Relaxed structures from a DFT study of these cases:
- an O vacancy with added 2 H near the interface of La-doped HfO2/SiO2 on Si(001)
- an O vacancy near the interface of La-doped HfO2/SiO2 on Si(001)

They can include metastable forms and reference structures, such as a clean host or a free molecule. Learned potentials proposed many of the starting structures, and made any amorphous part.

A periodic cell (H6Hf29La4O127Si122, charge +2), relaxed in r2SCAN:
288
Lattice="10.8885 0 0 0 10.8885 0 -0.2157 0.2866 38.3443" pbc="T T T"
Si 7.375 1.452 0.139
Si 6.403 6.534 0.315
Si 3.587 9.427 0.3
Si 9.274 3.917 0.455
Si 1.682 6.971 0.507
Si 9.971 9.989 0.505
Si 0.7 0.921 0.6
Si 4.296 4.281 0.568
Si 5.564 2.584 1.524
Si 5.338 8.277 1.529
Si 8.026 5.469 1.679
Si 0.007 8.169 1.668
Si 2.527 0.013 1.759
Si 8.268 0.048 1.793
Si 10.776 2.745 1.82
Si 2.8 5.488 1.906
Si 4.048 1.389 2.948
Si 6.753 4.035 3.048
Si 9.443 6.846 2.987
Si 6.739 9.568 2.963
Si 1.317 4.116 3.101
Si 4.105 6.961 3.136
Si 9.453 1.456 3.247
Si 1.276 9.516 3.167
Si 5.374 0.034 4.358
Si 2.71 2.745 4.398
Si 5.425 5.482 4.407
Si 10.805 5.503 4.398
Si 8.095 8.211 4.364
Si 10.831 0.036 4.503
Si 8.07 2.796 4.536
Si 2.678 8.22 4.51
Si 1.342 1.407 5.81
Si 6.689 1.394 5.803
Si 4.023 4.147 5.764
Si 9.472 4.172 5.819
Si 1.277 6.843 5.8
Si 6.782 6.843 5.779
Si 4.044 9.606 5.808
Si 9.43 9.561 5.787
Si 10.84 2.792 7.143
Si 2.651 5.485 7.141
Si 5.401 8.216 7.133
Si 8.082 10.929 7.141
Si 2.688 0.061 7.188
Si 5.353 2.789 7.155
Si 8.126 5.523 7.188
Si 10.811 8.228 7.151
Si 9.447 1.425 8.483
Si 1.298 4.146 8.521
Si 6.732 4.148 8.514
Si 4.016 6.865 8.49
Si 9.473 6.893 8.546
Si 1.292 9.587 8.523
Si 6.737 9.587 8.518
Si 4.008 1.449 8.55
Si 5.401 0.093 9.874
Si 10.831 0.109 9.858
Si 2.626 2.792 9.904
Si 8.069 2.759 9.868
Si -0.041 5.529 9.877
Si 5.367 5.517 9.871
Si 2.66 8.212 9.875
Si 8.095 8.249 9.889
Si 9.465 4.132 11.16
Si 3.996 4.155 11.234
Si 6.725 6.883 11.239
Si 4.024 9.623 11.19
Si 9.448 9.666 11.197
Si 6.7 1.448 11.314
Si 1.268 1.454 11.294
Si 1.322 6.856 11.282
Si 8.094 5.44 12.508
Si -0.06 8.323 12.511
Si 8.125 0.108 12.638
Si 10.763 2.853 12.632
Si 5.367 8.293 12.57
Si 2.7 10.972 12.586
Si 5.266 2.808 12.672
Si 2.673 5.447 12.671
Si 9.473 6.871 13.733
Si 6.702 4.173 13.949
Si 4.04 6.91 13.929
Si 1.299 9.663 13.913
Si 9.423 1.518 14.048
Si 6.727 9.647 13.968
Si 3.886 1.458 14.127
Si 1.279 4.088 14.102
Si 0.19 5.892 15.118
Si 7.928 7.964 15.071
Si 0.319 0.499 15.158
Si 5.651 5.826 15.238
Si 2.454 8.07 15.196
Si 5.578 0.33 15.32
Si 7.754 2.62 15.364
Si 1.98 2.226 15.485
O 1.309 6.979 15.642
O 6.83 6.909 15.704
O 6.675 1.456 15.819
O 8.885 8.503 16.315
H 5.058 5.265 16.481
O 10.322 5.498 16.528
H -0.079 10.881 16.489
O 3.115 8.612 16.609
O 4.967 10.54 16.694
O 8.188 3.379 16.773
O 2.047 2.438 17.176
Si 3.713 9.858 17.427
O 2.537 10.886 17.771
Si 8.877 8.45 17.899
Si 10.446 5.738 18.088
Si 8.087 4.033 18.225
O 7.145 5.361 18.322
Si 1.883 1.343 18.385
O 7.391 8.083 18.424
O 9.846 7.235 18.54
O 9.387 9.851 18.49
O 0.304 1.001 18.687
O 1.057 5.709 18.676
O 9.538 4.571 18.766
O 4.22 9.332 18.898
Si 6.759 6.737 19.078
O 5.143 6.846 19.053
O 7.519 2.937 19.274
Si 10.233 10.847 19.454
O 2.553 1.685 19.842
Si 4.209 7.954 19.769
O 5.586 1.076 19.928
O 3.122 4.754 20.03
Si 1.963 5.88 19.999
O 2.732 7.318 19.995
Si 6.439 2.358 20.321
O 0.266 9.754 20.299
O 9.252 0.716 20.469
O 5.5 3.683 20.636
O 7.307 6.757 20.622
O 5.027 8.542 21.069
Hf 4.598 10.704 21.141
Si 4.194 4.477 21.21
La 9.931 7.584 21.218
O 2.775 9.862 21.151
O 0.53 3.228 21.311
O 0.928 5.802 21.279
O 8.432 9.248 21.562
Si 1.265 9.951 21.601
Hf 2.122 2.191 21.761
O 7.231 2.163 21.759
Si 10.638 4.556 21.811
O 4.863 5.798 21.871
Hf 8.259 0.324 22.119
La 7.374 4.793 22.132
O 0.989 0.508 22.3
Hf 6.737 8.372 22.254
O 6.257 10.445 22.286
O 3.411 3.69 22.368
O 3.857 1.046 22.52
O 0.703 8.809 22.579
O 7.882 6.848 23.014
H 6.066 2.08 23.296
O 10.636 4.402 23.484
O 9.504 0.594 23.576
H 10.381 6.058 23.644
O 10.281 7.045 23.614
O 2.648 7.142 23.66
Hf 4.401 6.347 23.793
O 5.427 7.985 23.897
O 1.888 2.13 23.963
O 6.14 4.916 24.114
O 5.726 2.162 24.202
O 7.622 9.188 24.153
Hf 0.402 0.809 24.412
Hf 1.069 7.961 24.502
Hf 3.754 1.524 24.583
Hf 8.572 7.476 24.866
O 1.391 10.011 24.98
O 4.369 10.571 25.055
O 0.846 6.017 25.365
Hf 6.06 9.468 25.417
Hf 10.727 4.285 25.493
O 9.001 5.541 25.601
O 10.466 2.184 25.694
Hf 6.128 3.692 25.667
O 4.179 5.827 25.743
O 9.88 8.565 25.888
O 4.429 2.745 26.243
O 7.782 2.885 26.301
O 2.139 7.937 26.324
O 2.489 1.012 26.354
O 7.169 7.747 26.405
Hf 2.915 9.821 26.537
Hf 2.331 5.924 26.735
O 4.659 8.586 26.651
O 1.531 4.028 26.767
O 6.994 10.556 26.843
O 6.482 5.119 27.128
Hf 5.372 6.822 27.297
Hf 9.245 2.012 27.423
O 9.935 4.09 27.547
Hf 8.432 5.456 27.593
O 9.858 10.975 27.614
Hf 8.972 9.075 27.729
Hf 3.465 1.949 27.891
O 4.242 10.832 27.995
O 3.831 5.864 28.224
O 9.172 7.108 28.215
O 1.793 9.667 28.326
O 1.112 6.112 28.4
Hf 6.296 0.263 28.652
O -0.017 2.129 28.768
Hf 0.822 4.033 28.823
O 7.741 1.796 28.944
O 5.19 2.071 29.112
O 2.653 3.339 29.097
O 5.819 7.189 29.206
O 7.608 9.62 29.212
Hf 0.422 11.071 29.234
O 10.339 9.197 29.303
O 2.364 0.904 29.533
O 8.102 4.731 29.499
Hf 1.061 7.831 29.518
O 3.131 7.932 29.773
Hf 3.315 9.981 29.936
Hf 6.803 3.284 30.209
Hf 4.119 6.107 30.189
O 5.339 10.091 30.171
O 5.188 4.404 30.509
O -0.017 4.552 30.644
Hf 6.554 8.488 30.631
O 2.321 5.421 30.847
O 8.183 7.429 30.818
O -0.112 7.111 30.907
Hf 9.184 5.756 31.042
O 1.457 9.357 31.028
O 10.7 0.513 31.166
La 3.648 2.326 31.218
O 6.202 1.961 31.668
O 1.206 2.775 31.693
O 5.127 7.337 31.679
O 3.393 10.854 31.808
O 7.904 4.197 31.939
Si 1.376 4.509 31.862
La 9.776 8.945 31.917
Si 0.072 1.715 32.226
O 9.518 2.349 32.443
O 7.309 9.43 32.457
O 2.862 4.097 32.765
O 9.326 6.539 32.995
Hf 2.301 9.681 33.019
O 0.586 5.105 33.126
Si 8.505 3.338 33.205
Si 4.613 7.36 33.247
O 3.09 7.894 33.202
Si 6.083 1.872 33.299
O 4.876 2.952 33.596
O 5.812 0.345 33.739
O 0.615 1.189 33.669
O 4.746 5.791 33.683
O 0.308 9.621 33.798
Si 4.005 4.347 33.879
Si 6.513 9.743 33.865
O 7.41 2.459 33.986
Si 10.171 5.577 33.972
O 5.492 8.473 34.038
O 9.262 4.259 34.265
O 3.067 10.577 34.582
Si 0.066 10.955 34.763
O 9.439 0.421 35.192
O 7.41 9.794 35.213
O 3.473 4.349 35.367
O 10.621 6.18 35.372
Si 2.642 0.31 36.009
O 2.757 1.929 35.995
O 1.024 10.864 36.052
Si 8.268 10.744 36.234
O 1.039 4.032 36.261
Si 2.561 3.483 36.388
Si 0.182 5.351 36.703
O 7.287 0.925 36.993
O 3.509 10.547 37.209
O 9.091 9.908 37.348
H 6.799 7.336 37.405
O 9.756 4.899 37.495
O 1.048 6.395 37.536
H 0.807 1.743 37.608
O 3.118 3.784 37.847
O 8.058 3.064 38.172
O 5.062 5.684 38.196
O 2.432 8.433 38.244

A periodic cell (H6Hf29La4O127Si122, charge +2), relaxed in r2SCAN:
288
Lattice="10.8885 0 0 0 10.8885 0 -0.2157 0.2866 38.3443" pbc="T T T"
Si 7.339 1.495 0.138
Si 6.42 6.603 0.323
Si 3.558 9.469 0.288
Si 9.238 3.965 0.454
Si 4.294 4.35 0.502
Si 1.641 7.013 0.461
Si 9.94 10.029 0.498
Si 0.676 0.956 0.6
Si 5.52 2.626 1.491
Si 5.314 8.321 1.523
Si 8.005 5.505 1.697
Si 10.87 8.204 1.653
Si 2.496 0.038 1.761
Si 8.239 0.087 1.788
Si 10.747 2.781 1.809
Si 2.77 5.519 1.85
Si 4.025 1.419 2.932
Si 6.716 4.058 3.034
Si 9.432 6.876 2.986
Si 6.719 9.599 2.959
Si 1.304 4.145 3.075
Si 4.074 6.98 3.106
Si 9.431 1.486 3.238
Si 1.249 9.537 3.161
Si 5.352 0.063 4.346
Si 2.688 2.769 4.381
Si 5.392 5.503 4.389
Si 10.794 5.524 4.385
Si 8.074 8.235 4.357
Si 10.806 0.058 4.493
Si 8.04 2.819 4.521
Si 2.655 8.233 4.493
Si 1.324 1.424 5.794
Si 6.67 1.411 5.794
Si 4.002 4.163 5.754
Si 9.454 4.186 5.799
Si 1.262 6.857 5.792
Si 6.759 6.858 5.761
Si 4.025 9.621 5.788
Si 9.411 9.579 5.78
Si 8.062 0.053 7.132
Si 5.333 2.801 7.144
Si 10.818 2.802 7.128
Si 2.632 5.495 7.132
Si 5.379 8.228 7.117
Si 10.793 8.239 7.14
Si 2.669 0.071 7.17
Si 8.105 5.533 7.17
Si 9.432 1.429 8.473
Si 3.993 1.451 8.535
Si 1.28 4.149 8.508
Si 6.718 4.154 8.501
Si 4.002 6.871 8.478
Si 9.456 6.897 8.53
Si 1.281 9.591 8.51
Si 6.719 9.592 8.504
Si 10.816 0.105 9.845
Si 5.383 0.091 9.863
Si 2.61 2.79 9.887
Si 8.054 2.76 9.857
Si 5.354 5.521 9.858
Si 10.829 5.53 9.863
Si 2.646 8.212 9.866
Si 8.075 8.247 9.873
Si 9.452 4.13 11.149
Si 3.985 4.15 11.215
Si 6.713 6.879 11.231
Si 4.018 9.613 11.184
Si 9.435 9.652 11.181
Si 1.259 1.447 11.277
Si 6.689 1.441 11.3
Si 1.307 6.849 11.27
Si 8.082 5.434 12.5
Si 10.805 8.302 12.503
Si 10.756 2.846 12.611
Si 5.36 8.282 12.573
Si 2.686 10.958 12.569
Si 8.114 10.978 12.618
Si 5.254 2.802 12.655
Si 2.662 5.436 12.655
Si 9.457 6.849 13.746
Si 6.689 4.168 13.939
Si 4.027 6.889 13.924
Si 1.281 9.643 13.89
Si 9.425 1.494 14.016
Si 6.736 9.627 13.971
Si 3.884 1.441 14.101
Si 1.279 4.063 14.086
Si 0.313 0.478 15.143
Si 0.188 5.858 15.11
Si 7.925 7.942 15.1
Si 5.639 5.811 15.246
Si 2.43 8.053 15.173
Si 5.576 0.319 15.294
Si 7.756 2.591 15.313
Si 1.983 2.192 15.462
O 6.814 6.895 15.722
O 1.288 6.96 15.651
O 6.671 1.451 15.802
O 8.894 8.432 16.355
H 5.064 5.241 16.495
H -0.085 10.879 16.483
O 10.376 5.429 16.567
O 3.088 8.614 16.569
O 8.231 3.338 16.744
O 4.962 10.531 16.658
O 2.054 2.386 17.15
Si 3.744 9.81 17.417
O 2.592 10.841 17.84
Si 8.922 8.406 17.941
Si 10.596 5.772 18.086
Si 8.087 3.931 18.197
Si 1.92 1.315 18.388
O 7.361 5.35 18.36
O 7.461 8.038 18.512
O 9.456 9.811 18.482
O 9.896 7.165 18.565
O 0.335 0.976 18.706
O 9.705 4.392 18.742
O 1.147 5.657 18.751
O 4.35 9.192 18.79
O 5.261 6.739 19.14
Si 6.875 6.684 19.183
O 7.608 2.856 19.278
H 10.172 3.822 19.398
Si 10.28 10.798 19.475
O 2.577 1.756 19.81
Si 4.329 7.913 19.774
O 5.722 0.99 19.996
O 2.837 7.305 20.021
O 3.233 4.754 20.053
Si 2.073 5.872 20.084
O 0.315 9.707 20.301
Si 6.53 2.308 20.374
O 9.284 0.662 20.48
O 5.587 3.623 20.632
O 7.428 6.666 20.706
O 2.886 9.954 20.938
O 0.548 3.263 21.129
O 5.137 8.542 21.065
Si 4.298 4.434 21.233
Hf 4.705 10.693 21.247
O 1.04 5.784 21.353
La 10.036 7.567 21.463
Si 1.413 9.925 21.521
O 8.432 9.213 21.62
Hf 2.129 2.185 21.733
O 7.324 2.133 21.798
Si 10.718 4.547 21.855
O 5.011 5.719 21.91
Hf 8.305 0.271 22.16
O 1.076 0.45 22.263
La 7.486 4.731 22.299
O 3.46 3.649 22.355
Hf 6.792 8.287 22.356
O 3.867 1.059 22.506
O 1.067 8.692 22.465
O 6.286 10.404 22.52
O 7.894 6.783 23.132
H 6.046 1.984 23.373
O 10.619 4.148 23.446
O 9.571 0.492 23.577
O 2.715 6.896 23.562
O 10.276 7.398 23.724
Hf 4.485 6.253 23.836
O 1.858 2.136 23.914
O 5.406 7.959 23.902
O 6.157 4.797 24.173
O 5.696 2.053 24.271
O 7.632 9.081 24.313
Hf 1.21 7.849 24.413
Hf 0.443 0.764 24.455
Hf 3.683 1.536 24.599
O 4.156 10.523 24.941
Hf 8.726 7.472 24.979
O 1.323 9.908 24.986
O 0.913 5.925 25.299
Hf 5.931 9.632 25.277
Hf 10.731 4.243 25.448
O 9.048 5.482 25.571
O 10.46 2.089 25.719
Hf 6.094 3.61 25.747
O 4.246 5.785 25.782
O 4.332 2.708 26.244
O 2.285 7.857 26.241
O 9.917 8.435 26.244
O 2.365 0.981 26.298
O 7.781 2.827 26.253
O 4.827 8.606 26.607
Hf 2.85 9.778 26.56
Hf 2.366 5.854 26.744
O 6.684 10.817 26.66
O 1.548 3.943 26.768
O 7.465 7.403 26.791
O 6.424 4.998 27.216
Hf 5.432 6.805 27.33
Hf 9.199 1.925 27.414
O 9.895 4.044 27.483
Hf 8.392 5.47 27.553
O 9.713 10.868 27.753
Hf 3.304 1.968 27.886
Hf 9.045 8.794 27.998
O 4.106 10.829 27.957
O 3.85 5.865 28.237
O 1.115 6.095 28.338
O 1.705 9.611 28.326
Hf 6.189 0.292 28.548
O 9.318 6.819 28.674
O -0.089 2.088 28.765
Hf 0.705 4.015 28.764
O 7.634 1.782 28.896
O 5.058 2.081 29.049
O 7.449 9.577 29.045
O 2.552 3.379 29.154
O 5.805 7.176 29.263
Hf 0.348 11.015 29.252
O 8.055 4.653 29.411
O 2.281 0.901 29.505
O 10.352 9.127 29.513
Hf 1.139 7.683 29.688
O 3.212 7.979 29.685
Hf 3.26 9.996 29.938
Hf 6.744 3.284 30.149
O 5.273 10.168 30.149
Hf 4.134 6.141 30.203
O 5.142 4.414 30.474
O -0.024 4.614 30.6
Hf 6.476 8.58 30.637
O 2.167 5.815 30.798
Hf 9.115 5.857 30.842
O 8.115 7.561 30.879
O -0.145 7.12 31.05
O 1.538 9.26 31.098
O -0.068 0.517 31.218
La 3.598 2.319 31.188
O 6.135 1.991 31.636
O 1.198 2.893 31.741
O 5.083 7.412 31.707
O 7.88 4.246 31.832
Si 1.357 4.678 31.77
O 3.351 10.894 31.818
La 9.743 8.913 32.05
Si 0.071 1.792 32.219
O 9.455 2.332 32.298
O 7.254 9.545 32.445
O 2.972 4.329 32.476
O 9.265 6.516 32.934
Hf 2.295 9.708 33.047
Si 8.494 3.372 33.074
O 0.662 5.215 33.115
Si 6.037 1.95 33.267
Si 4.609 7.424 33.287
O 3.079 7.927 33.303
O 4.812 3.021 33.562
O 0.551 1.34 33.714
O 4.788 5.857 33.723
O 5.771 0.439 33.768
Si 3.971 4.444 33.757
O 0.315 9.732 33.834
O 7.378 2.553 33.904
Si 10.166 5.587 33.884
Si 6.479 9.84 33.862
O 9.339 4.211 34.136
O 5.483 8.555 34.057
O 3.061 10.652 34.595
Si 0.054 11.073 34.781
O 3.218 4.416 35.145
O 9.423 0.507 35.227
O 7.402 9.87 35.196
O 10.539 6.181 35.321
Si 2.631 0.384 36.012
O 2.747 2.001 36.001
O 1.011 10.959 36.072
Si 8.246 10.806 36.233
Si 2.493 3.562 36.306
O 0.947 4.051 36.319
Si 0.101 5.401 36.673
O 7.253 0.972 37.002
O 3.49 10.614 37.221
O 9.055 9.952 37.349
H 6.842 7.415 37.432
O 9.682 4.983 37.499
O 0.972 6.471 37.483
H 0.809 1.791 37.624
O 3.181 3.937 37.69
O 8.022 3.109 38.182
O 5.09 5.755 38.188
O 2.409 8.473 38.222

A periodic cell (H6Hf29La4O127Si122, charge +4), relaxed in HSE06:
288
Lattice="10.8885 0 0 0 10.8885 0 -0.2157 0.2866 38.3443" pbc="T T T"
Si 7.362 1.467 0.206
Si 6.454 6.547 0.357
Si 3.587 9.428 0.397
Si 9.262 3.903 0.53
Si 1.695 6.989 0.526
Si 9.994 10.002 0.544
Si 4.348 4.303 0.561
Si 0.74 0.907 0.685
Si 5.566 2.583 1.551
Si 5.36 8.267 1.564
Si 8.035 5.46 1.742
Si 0.021 8.166 1.693
Si 8.281 0.041 1.82
Si 10.789 2.732 1.864
Si 2.82 5.477 1.891
Si 2.534 10.874 1.867
Si 4.079 1.373 2.986
Si 9.475 6.829 3.014
Si 6.768 9.547 2.986
Si 6.762 4.011 3.082
Si 1.354 4.1 3.108
Si 4.125 6.932 3.144
Si 1.278 9.476 3.225
Si 9.474 1.429 3.277
Si 2.736 2.726 4.409
Si 5.439 5.455 4.421
Si 10.844 5.479 4.403
Si 8.123 8.188 4.377
Si 5.41 10.899 4.373
Si 2.704 8.176 4.527
Si 10.844 10.897 4.533
Si 8.091 2.768 4.552
Si 1.375 1.377 5.809
Si 6.724 1.358 5.813
Si 4.05 4.117 5.773
Si 9.511 4.137 5.81
Si 1.313 6.801 5.812
Si 6.812 6.81 5.775
Si 9.453 9.527 5.801
Si 4.079 9.57 5.801
Si -0.014 2.756 7.133
Si 5.386 2.753 7.145
Si 2.684 5.444 7.144
Si 5.435 8.18 7.123
Si 10.845 8.189 7.141
Si 8.113 10.892 7.144
Si 8.163 5.484 7.167
Si 2.726 10.911 7.17
Si 4.05 1.402 8.525
Si 9.49 1.382 8.466
Si 1.338 4.097 8.51
Si 6.777 4.105 8.485
Si 4.058 6.822 8.473
Si 9.513 6.843 8.519
Si 1.338 9.541 8.494
Si 6.774 9.54 8.505
Si 8.109 2.716 9.834
Si -0.002 5.483 9.846
Si 5.419 5.472 9.835
Si 2.7 8.165 9.844
Si -0.006 10.946 9.818
Si 5.439 10.936 9.845
Si 2.675 2.738 9.874
Si 8.137 8.19 9.854
Si 9.505 4.087 11.117
Si 4.071 9.568 11.147
Si 9.509 9.594 11.136
Si 1.323 1.392 11.248
Si 4.061 4.1 11.184
Si 1.367 6.799 11.243
Si 6.777 6.825 11.205
Si 6.748 1.399 11.268
Si 8.145 5.386 12.476
Si 5.414 8.234 12.516
Si -0.016 8.256 12.47
Si 2.75 10.907 12.538
Si 8.185 10.923 12.543
Si -0.071 2.796 12.552
Si 5.33 2.766 12.63
Si 2.735 5.389 12.602
Si 9.525 6.808 13.709
Si 9.488 1.431 13.927
Si 6.77 4.117 13.924
Si 4.098 6.839 13.869
Si 1.357 9.584 13.859
Si 6.799 9.585 13.879
Si 1.347 4.021 14.003
Si 3.954 1.396 14.053
Si 0.273 5.807 15.04
Si 7.958 7.904 15.02
Si 0.371 0.432 15.064
Si 2.507 7.986 15.131
Si 5.67 0.276 15.206
Si 5.699 5.769 15.195
Si 7.86 2.514 15.251
Si 2.028 2.144 15.354
O 1.369 6.9 15.61
O 6.759 1.388 15.743
O 6.846 6.883 15.678
O 8.88 8.438 16.315
H 5.089 5.229 16.441
H -0.009 10.884 16.433
O 10.449 5.334 16.461
O 3.173 8.539 16.56
O 5.083 10.449 16.584
O 8.439 3.18 16.663
O 2.044 2.31 17.073
Si 3.851 9.767 17.312
O 2.752 10.81 17.825
Si 9.022 8.266 17.86
Si 10.6 5.564 18.005
Si 8.282 3.861 18.081
O 7.32 5.181 18.072
Si 1.966 1.244 18.278
O 10.038 7.073 18.458
O 1.21 5.538 18.609
O 7.636 7.861 18.606
O 9.558 9.608 18.564
O 0.454 0.766 18.732
O 9.692 4.421 18.722
O 4.464 9.212 18.77
Si 7.022 6.418 19.045
O 7.67 2.792 19.134
O 5.413 6.644 19.124
Si 10.329 10.681 19.48
Si 4.434 7.817 19.612
O 2.603 1.749 19.708
O 5.616 1.141 19.809
O 2.93 7.253 19.768
Si 2.076 5.891 19.892
Si 6.546 2.375 20.18
O 3.144 4.714 20.173
O 9.275 0.599 20.377
O 5.698 3.775 20.447
O 7.722 6.165 20.511
O 0.2 9.617 20.542
Hf 4.631 10.609 20.801
O 2.746 9.919 20.945
La 9.731 7.594 21.037
O 5.065 8.477 20.975
Si 4.36 4.38 21.165
O 0.987 6.048 21.165
Hf 2.301 2.057 21.623
O 7.287 2.181 21.659
O 8.317 9.148 21.687
Si 1.356 9.916 21.703
O 1.086 3.562 21.815
O 4.991 5.682 21.904
Hf 8.247 0.295 22.001
O 6.212 10.511 22.084
O 1.032 0.543 22.263
O 3.915 0.857 22.326
O 3.843 3.332 22.263
La 7.261 4.733 22.294
Si 1.101 5.006 22.498
Hf 6.464 8.504 22.48
O 1.114 8.841 22.866
O 7.512 6.867 23.101
H 6.397 2.106 23.265
O 2.397 5.569 23.293
O 10.633 4.967 23.42
O 9.47 0.65 23.462
O 9.967 7.411 23.534
H 10.234 6.441 23.566
Hf 4.269 6.156 23.819
O 4.948 8.007 23.826
O 2.094 2.077 24.003
O 5.984 2.179 24.145
Hf 3.991 1.559 24.206
O 5.87 4.919 24.237
O 7.248 9.278 24.238
Hf 0.317 1.118 24.334
Hf 0.486 8.452 24.788
Hf 8.275 7.536 24.887
O 4.146 10.681 25.075
O 1.043 10.402 25.206
O 0.552 6.443 25.435
O 10.384 2.531 25.543
Hf 10.589 4.597 25.561
O 8.756 5.648 25.571
Hf 5.801 9.5 25.644
Hf 6.031 3.669 25.77
O 3.924 6.055 25.782
O 9.62 8.762 25.825
O 4.324 2.653 26.106
O 2.012 8.25 26.106
O 6.703 7.644 26.184
O 7.74 3.029 26.371
O 1.389 4.386 26.734
Hf 2.768 10.054 26.677
Hf 2.113 6.267 26.756
O 4.418 8.665 26.865
O 7.027 10.394 26.968
O 1.919 0.984 27.178
O 6.252 5.116 27.194
Hf 5.152 6.862 27.383
O 9.823 0.332 27.536
Hf 9.227 2.235 27.508
O 9.852 4.361 27.562
Hf 8.21 5.551 27.63
O 4.429 11.078 27.674
Hf 3.463 2.022 27.93
Hf 8.888 9.349 27.853
O 8.732 7.344 28.02
O 3.578 5.983 28.29
O 0.909 6.396 28.398
O 1.938 9.624 28.543
Hf 6.211 0.324 28.716
O -0.012 2.395 28.727
O 7.711 1.888 28.924
Hf 0.854 4.295 28.912
Hf 0.581 0.416 28.957
O 2.598 3.384 29.075
O 10.432 9.377 29.142
O 5.182 2.129 29.198
O 5.677 7.205 29.281
O 7.582 9.746 29.385
O 7.988 4.816 29.516
O 2.597 0.902 29.678
Hf 0.962 7.953 29.735
O 3.022 7.897 30.054
O 5.189 10.102 30.127
Hf 6.741 3.303 30.257
Hf 4.028 6.131 30.281
Hf 3.183 9.937 30.323
O 5.148 4.442 30.529
O 2.068 5.366 30.603
O -0.154 4.525 30.741
Hf 6.483 8.524 30.712
O 0.078 0.665 30.911
O 10.519 7.152 30.905
O 8.021 7.387 30.962
Hf 9.059 5.71 31.122
La 3.633 2.337 31.29
O 1.345 9.221 31.373
O 6.126 1.981 31.717
O 5.058 7.385 31.774
O 1.227 2.857 31.894
O 7.936 4.069 31.94
Si 1.337 4.562 31.867
O 3.29 10.825 32.085
Si 0.123 1.656 32.17
La 9.642 8.764 32.306
O 9.487 2.103 32.411
O 7.239 9.472 32.511
O 3.002 4.385 32.556
O 0.692 5.288 33.138
O 9.274 6.446 33.089
Si 8.571 3.184 33.177
Hf 2.204 9.624 33.316
Si 6.039 1.92 33.359
Si 4.611 7.391 33.374
O 3.074 7.859 33.388
O 0.619 0.979 33.576
O 4.827 3.009 33.621
O 5.766 0.398 33.802
O 4.839 5.833 33.803
Si 3.995 4.441 33.858
Si 6.472 9.807 33.946
O 7.397 2.473 34.004
Si 10.224 5.503 34.01
O 9.471 4.075 34.139
O 5.482 8.526 34.127
O 0.194 9.514 34.061
O 3.077 10.516 34.788
Si 0.012 10.968 34.859
O 9.407 0.53 35.236
O 3.244 4.397 35.229
O 7.442 9.852 35.228
O 10.561 6.108 35.422
O 2.759 1.972 35.988
Si 2.623 0.366 36.146
O 0.992 10.974 36.118
Si 8.26 10.806 36.297
Si 2.529 3.517 36.39
O 0.988 4.012 36.384
Si 0.15 5.35 36.794
O 7.247 0.942 37.044
O 9.126 9.964 37.359
O 3.476 10.649 37.362
O 1.026 6.442 37.539
H 6.874 7.355 37.46
O 9.726 4.929 37.582
H 0.932 1.735 37.72
O 3.239 3.849 37.757
O 8.061 3.059 38.214
O 5.13 5.698 38.212
O 2.45 8.447 38.263
